HSEsol gives a (100)-oriented surface of BaAg₂BiAs (No. 129) (7.0 Å film) a calculated band gap of 0.00 eV.